Simulation summary

V4O7 (P-1), gap: HSE06, wavelength: 589, thickness: 100 by r2SCAN+U with independent particles and HSE06's gap, at long wavelengths => long-wavelength refractive index (IPA) 2.78, long-wavelength birefringence in the independent-particle approximation 0.481
CaBiO3 (P2_1/c), (0 0 1)-oriented surface by r2SCAN+rVV10 (remark: may be polar) => surface energy 1.02 J m-2
Zn3SeS2 (Cc) by DFT-r2SCAN => κL along the highest-κ direction at 300 K (r2SCAN, BTE) 19.35 W m⁻¹ K⁻¹
Ba2CaCuV2F14 (C2/c) by r2SCAN+U (remark: without scattering by spins) => κph,a (300 K, r2SCAN+U BTE) 1.04 W m⁻¹ K⁻¹, r2SCAN+U phonon thermal conductivity in the b direction at 300 K from the Boltzmann transport equation 1.31 W m⁻¹ K⁻¹, c-axis lattice thermal conductivity at 300 K from the Boltzmann transport equation with r2SCAN+U 1.19 W m⁻¹ K⁻¹, largest principal value of the r2SCAN+U BTE lattice thermal conductivity tensor at 300 K 1.31 W m⁻¹ K⁻¹, κl,avg (300 K, isotopically pure, BTE, r²SCAN+U) 1.18 W m⁻¹ K⁻¹
Sr2Ga2O5 (Pbca), (101) surface by DFT-r2SCAN => surface energy 1.17 J m-2
CaRhAs2 (Cmcm), (1 1 1)-oriented surface by r2SCAN+rVV10 => E_vac − EF 3.83 eV
Lu3AlO6 (R-3) by DFT-r2SCAN => E_form -3.69 eV atom⁻¹
Ba2CaRhV2F14 (C2/c) by r2SCAN+U => B0 61 GPa
Ga2AlTe3 (C2/m) by r2SCAN+rVV10 => mean free path above which phonons carry half of the heat at 300 K (Boltzmann transport, r²SCAN) 59.4 nm, r2SCAN BTE 4ph share of heat-carrying phonon scattering at T = 300 K 8.7 %
MgMoN2 (P6_3/mmc), (10-10)-oriented surface by DFT-r2SCAN => surface energy 2.64 J m-2
Ba3ThSe7 (Imm2) by derived from AMSET without the carriers' screening of phonons (r2SCAN's bands fitted to HSE06's, with spin-orbit coupling), and from the phonons' Boltzmann equation (r2SCAN+rVV10) => peak n-type ZT at 300 K with the calculated lattice thermal conductivity 0.1005
HfS3 (P21/m) by harmonic phonons in HSE06+D3 (as a correction to r2SCAN+rVV10's) => minimum Γ-point optical mode frequency with the HSE06 hybrid functional (imaginary modes negative) 77 cm^-1, HSE06 highest zone-center phonon frequency without the non-analytical correction 551 cm^-1, wavenumber of the softest cell-doubling phonon with the HSE06 hybrid functional (negative when imaginary) 21 cm^-1, wavenumber of the largest imaginary mode at the HSE06 level (written as negative, 0 if absent) 0 cm^-1, highest HSE06 phonon frequency 560 cm^-1, ⟨ωph⟩ (HSE06) 241 cm^-1 [observed: highest zone-centre phonon 527 cm⁻¹ (298 K, Ag mode, Raman)]
La5Th3Sb8 (R-3m) by phonons alone in r2SCAN, at 300 K => electron λ_mfp (300 K, r2SCAN) 11.3 nm
BiTa3O9 (P2_1/m), (1 0 -1)-oriented surface by DFT-r2SCAN => surface energy 0.81 J m-2
Sc2SnI2 (R-3m) by DFT-r2SCAN => B0 17 GPa
InGeTe3 (R-3) by vdW-DF-cx => magnetic moment 0.00 Bohr magnetons per atom
K2GeTe4 (P21/c) by an optimally tuned hybrid (PBE-based) => optimally tuned short-range exact-exchange fraction 39.2 %, mean-square spread of the Wannier orbital chosen for optimal tuning 3.02 Å²
InSbTe3 (R3m), gap: own, wavelength: 589, thickness: 500 by r2SCAN with independent particles and HSEsol's gap => polarization anisotropy of the absorption onset 0.09 eV, abs. coeff. (589 nm) 53.36 per μm, maximum theoretical power conversion efficiency (PCE) of a solar absorber layer 500 nm thick 1.6 %, independent-particle electronic dielectric constant 24.90
Nd5CuBi3 (P6_3/mcm), (10-12)-oriented surface by r2SCAN+rVV10 => E_vac − EF 3.31 eV
MgZn2S3 (Cmc21) by r2SCAN+rVV10 => orientation-averaged dn/dp 1.35 10⁻³ per GPa, maximum stress-optic constant C 11.9 per TPa, max. AOFM for longitudinal acoustic waves 0.68 10⁻¹⁵ s³/kg, maximum Brillouin figure of merit n⁷p²/(ρv) 49.2 10⁻⁹ m² s/kg
InGeO3 (P-31m) by DFT-HSE06 => aa component of the lattice thermal conductivity tensor at 300 K (phonon Boltzmann equation, DFT-HSE06) 22.07 W m⁻¹ K⁻¹, κph,b (300 K, HSE06 BTE) 22.07 W m⁻¹ K⁻¹, HSE06 lattice thermal conductivity κ_lat in the c direction at 300 K from the phonon Boltzmann equation 17.05 W m⁻¹ K⁻¹, cutoff MFP giving half of the total lattice thermal conductivity at 300 K by the BTE with the HSE06 hybrid functional 226.9 nm, average lattice thermal conductivity without isotope scattering at 300 K from the Boltzmann transport equation using HSE06 20.59 W m⁻¹ K⁻¹, four-phonon scattering fraction for heat-carrying phonons at 300 K (BTE, HSE06) 5.0 %
HfTiIr (Imma) by DFT-r2SCAN => width of the hyperbolic energy window 0.00 eV, C*ab 5, CIELAB lightness 77.8, CIE a* 4, yellowness (b*) 3, lowest plasma energy ħω_p over all polarisations 3.20 eV
Li2CdGeTe4 (I-42m) by r2SCAN+rVV10 => calculated E_gap 1.08 eV
LiScS2 (R-3m) by derived from AMSET without the carriers' screening of phonons (r2SCAN's bands fitted to HSE06's, with spin-orbit coupling), and from the phonons' Boltzmann equation (r2SCAN) => dimensionless figure of merit at 900 K, optimised over electron concentration, with the phonon thermal conductivity scaled from 300 K 0.509
Ba2ZnAs2 (Ibam) by r2SCAN's bands fitted to HSE06's (with spin-orbit coupling) => bandgap of the input band structure (HSE06 with SOC) 1.11 eV
Cu2BeGeS4 (I-4), gap: HSE06, wavelength: 589, thickness: 500 by DFT-r2SCAN => calculated Kane energy at the minimum direct band gap 1.16 eV
SrI4 (P-1) by DFT-r2SCAN => magnetic moment 0.00 Bohr magnetons per atom
Rb3SiS3 (C2/m) by DFT-HSE06 => HSE06 maximum zone-center phonon frequency without the non-analytical term correction 534 cm^-1, absolute Raman efficiency of the dominant line in the 150 to 450 cm⁻¹ window at the HSE06 level 102.6 10⁻⁹ per cm and steradian, HSE06 Raman efficiency summed over all non-longitudinal modes between 150 and 450 cm⁻¹ 217.7 10⁻⁹ per cm and steradian, HSE06 peak area of the strongest Raman mode in the 150–450 cm⁻¹ region, normalized to the area of the entire spectrum 29 %, dominant Raman peak position (HSE06, 150–450 cm⁻¹ window) 335 cm^-1
Ag2AsS2 (Pc), (1 1 0)-oriented surface by r2SCAN+rVV10 => surface energy 0.50 J m-2
ErFe2Al (P63/mmc) by DFT-r2SCAN => width of the hyperbolic energy window 0.00 eV, C*ab 3, CIELAB lightness 79, CIE a* 3, yellowness (b*) 0.0, lowest plasma energy ħω_p over all polarisations 1.48 eV
Y3SiN (P4/mbm) by DFT-PBEsol => average volume per atom 20.1 Å³ per atom
BaY2F8 (C2/m) by DFT-r2SCAN => magnetic moment 0.00 Bohr magnetons per atom